Calculated properties

## Na8OF3 (space group No. 166)
r²SCAN+rVV10 results
width of the hyperbolic range of photon energy: 2.00 eV
chroma C*: 33
lightness L*: 82
redness a*: -5
yellowness b*: 33
least plasma energy over polarisations: 0.85 eV

## InSb2Te (space group No. 166)
r²SCAN+rVV10 results
width of the hyperbolic range of photon energy: 0.00 eV
chroma C*: 2
lightness L*: 96
redness a*: 0.00
yellowness b*: 2
least plasma energy over polarisations: 8.28 eV

## SrAgBi2O6 (space group No. 65)
DFT-r2SCAN results
width of the hyperbolic range of photon energy: 0.00 eV
chroma C*: 8
lightness L*: 45
redness a*: -4
yellowness b*: -7
least plasma energy over polarisations: 2.04 eV

## V2RuSi (space group No. 216)
DFT-r2SCAN results
width of the hyperbolic range of photon energy: 0.00 eV
chroma C*: 2
lightness L*: 80
redness a*: 0.00
yellowness b*: -2
least plasma energy over polarisations: 3.34 eV

## Mg3Cu2Sn3 (space group No. 44)
DFT-r2SCAN results
width of the hyperbolic range of photon energy: 0.00 eV
chroma C*: 33
lightness L*: 68
redness a*: 31
yellowness b*: -11
least plasma energy over polarisations: 5.36 eV

## Mg6PtAl2 (space group No. 189)
DFT-r2SCAN results
width of the hyperbolic range of photon energy: 0.00 eV
chroma C*: 1
lightness L*: 91
redness a*: 0.00
yellowness b*: 0.00
least plasma energy over polarisations: 4.62 eV

## YAl4B (space group No. 191)
DFT-r2SCAN results
width of the hyperbolic range of photon energy: 0.00 eV
chroma C*: 4
lightness L*: 82
redness a*: 4
yellowness b*: 1
least plasma energy over polarisations: 4.43 eV

## SrCu (space group No. 194)
DFT-r2SCAN results
width of the hyperbolic range of photon energy: 0.00 eV
chroma C*: 19
lightness L*: 84
redness a*: 1
yellowness b*: 19
least plasma energy over polarisations: 3.90 eV